PBEsol+DMFT predicts that Mn incorporated on the Sc sublattice in Sc2CrPt9 (space group P4/mmm) (on 1 of 4 sublattice sites) has a largest lasting magnetic moment of any d shell in the paramagnetic regime of 3.957 μB and a largest unscreened (instantaneous) d-shell local moment of 4.058 μB.
PET-OMat-S (machine-learned potential) predicts that Hf8Ni6CuAu (space group Cm) has a volume of 16.8 Å^3/atom.
rSCAN predicts that Zn2Ge2Sb3P (space group C2) (remark: doubtful: it includes the strain energy of another functional's geometry) has a heat of formation of -0.08 eV per atom.
M08-HX predicts that ordered Sc0.25In0.25Al0.5N (space group Pmm2) has a calculated largest eigenvalue gap in the neighborhood of the Fermi level of 5.630 eV and a calculated E_gap (HOMO-LUMO) of 5.630 eV.
HSE06+D3(BJ) gives a neutral S vacancy defect (site 1 of 2) in ZrS2I2 (space group P-1) (periodic cell with 30 atoms) a calculated largest eigenvalue gap in the neighborhood of the Fermi level of 2.099 eV and a calculated E_gap (HOMO-LUMO) of 2.099 eV.
PET-MAD-S 1.6 (machine-learned potential) predicts that C40 niobium digermanide (remark: without LO-TO splitting) has a highest-frequency Γ mode without LO–TO splitting of 253 1/cm.
PET-OMat-S (machine-learned potential) gives Sc2ZrTaNi8Ga4 (space group Imm2) a polycrystalline transverse sound velocity of 2.763 km s⁻¹ and a Debye temperature from elastic constants of 378.7 K.
r2SCAN+D3(BJ) predicts that a 2D sheet of Th2S2SeH2 (space group R-3m) (thickness of 2 layers) has an ionisation energy of 7.45 eV.
PBEsol predicts that BeCdO2 (110) (space group I-42d) (9.8-Å-thick slab) has an ionisation energy of 6.01 eV.
PET-OMAD-S (machine-learned potential) gives Ca2In2Bi3 (space group C2/m) (remark: doubtful: it relaxed to a cell whose proportions differ from the given one's by over 8%) a G_VRH of 6.38 GPa, a Young's modulus (Voigt–Reuss–Hill average) of 17.87 GPa, a ν_VRH of 0.402, a polycrystalline longitudinal sound velocity of 2.372 km s⁻¹, a polycrystalline transverse sound velocity of 0.962 km s⁻¹ and a Debye temperature from elastic constants of 101.9 K.
PBEsol gives Pd incorporated on the Mo sublattice in Mo3Ir (space group Pm-3n) (on 1 of 24 sublattice sites) an electronic density of states near the Fermi level (within about 0.4 eV) of 0.946 states/eV per atom.
HSE06 gives Al incorporated on the Sn sublattice (site 2 of 4) in La3Ru2Sn7 (space group P2/m) (on 1 of 14 sublattice sites) an electronic density of states near the Fermi level (within about 0.4 eV) of 0.486 states/eV per atom.
MS-PBEl gives a film, in (110) orientation, of ScAu (≈14-Å-thick layer) an E_vac − E_F of 3.57 eV.
r2SCAN+D4 gives the (110) surface of Sr4ZnIn3 (space group P4/mmm) (13.9 Å film) an electronic density of states near the Fermi level (within about 0.2 eV) of 0.729 states/eV per atom.
MACE-MPA-0 (machine-learned potential) gives Pd3Ag (space group Pm-3m) a volume of 16.0 Å^3/atom.
HISS gives a neutral Hg vacancy defect in AgHgF6 (space group P-1) (periodic cell with 32 atoms) an electronic density of states near the Fermi level (within about 0.4 eV) of 0.097 states/eV per atom.